DFT results

- In3Al2As2Sb3 (space group R3m), (11-20) surface, 6.7 Å film: PBE mean NN distance 2.659 Å, vertical distance between the film's topmost and bottommost nuclei 5.321 Å, closest atom–atom distance 2.445 Å
- Mo1 S2 Se2 W1 (space group Pm), two-dimensional (2D) nanosheet, 2-layer stack: HSE06@PBE (remark: doubtful) conduction band minimum below the vacuum level 4.59 eV